compound  space group  functional  remark  result
praseodymium osmium antimonide (PrOs$_4$Sb$_{12}$)  Im-3  r²SCAN  -  unscreened plasma frequency 1.96 eV; √⟨v_F²⟩ 2.43 ×10⁵ m/s; resistivity–mean free path product (ρλ) 36.0 ×10⁻¹⁶ Ω m²
ScNi6In6  Immm  r²SCAN  metallic, and in good metals electrons carry most of the heat  K/G 2.22; compressional wave velocity 4.79 km s⁻¹; transverse wave speed c$_T$ 2.54 km s⁻¹; mean acoustic wave velocity 2.84 km s⁻¹; Debye temperature θ$_D$ 335 K; glass limit of κ$_{lat}$ 0.86 W/mK
ScMoO4F  C2/m  r2SCAN + SOC  -  spin-orbit-induced spin splitting in the valence band 0.00 meV; valence-band spin-splitting strength α$_v$ 0.00 eV Å; energy separation of the spin-split conduction bands 0.00 meV; spin-splitting coefficient α$_{CB}$ 0.00 eV Å
strontium indium protactinium chloride (SrIn$_2$PaCl$_8$)  Pmmm  r2SCAN+rVV10  -  hole effective mass along the a axis 15 m0
C$_{10}$H$_{24}$Br$_6$Ga$_2$P$_2$  P-1  r2SCAN + SOC  -  spin-orbit-induced spin splitting in the valence band 0.00 meV; valence-band spin-splitting strength α$_v$ 0.00 eV Å; energy separation of the spin-split conduction bands 0.00 meV; spin-splitting coefficient α$_{CB}$ 0.00 eV Å
Ca5Zn2  C2/c  r²SCAN  -  elastic stiffness constant C$_{46}$ 1.3 GPa
intermetallic Sc$_8$Zr  Fmm2  r²SCAN  -  density of states at the Fermi level 0.94 per eV per atom
C$_5$H$_9$NS$_2$  P-1  r2SCAN+rVV10  -  computed E$_g$ (direct) 3.39 eV